Computed values

Li (I4/mmm) was studied in DFT (PBEsol) (remark: doubtful), where its average of the 12 shortest interatomic distances from the Li site equals 3.052 angstrom.
Li3AuZn (C2/c) was studied in DFT (r2SCAN), where its average of the 12 shortest interatomic distances from the Li site equals 2.770 angstrom.